Calculated properties

amorphous GaZnO_x (Ga/Zn = 2/1), O atom (bonded to 1 Ga and 2 Zn at 1.81 to 1.94 Å), defect-free, quenched sample 4
functional: HSE06 on r2SCAN geometries
remark: such values missed their lab check; a learned potential made the glass
¹⁷O quadrupolar coupling constant C_Q: 5.36 MHz

m-hafnium dioxide, Cu-for-Hf substitution (Cu_Hf), charge -2, 1 unpaired electron, Cu relaxed off the site, no free-carrier scattering, 1e20 defects/cm³
functional: r2SCAN + T-matrix and Boltzmann transport
remark: this method missed its lab check on dopants that give free carriers; the defect's scattering is probably a little low; leaves out scattering by the defect's spin or reorientation; the host's anharmonic force constants fit less well than usual
mean defect-induced phonon scattering rate at 1.5 THz: 8.6 ns⁻¹
mean defect-induced phonon scattering rate at 2 THz: 28 ns⁻¹
mean defect-induced phonon scattering rate at 3 THz: 74 ns⁻¹
mean defect-induced phonon scattering rate at 4 THz: 82 ns⁻¹
mean defect-induced phonon scattering rate at 6 THz: 91 ns⁻¹
mean defect-induced phonon scattering rate at 8 THz: 110 ns⁻¹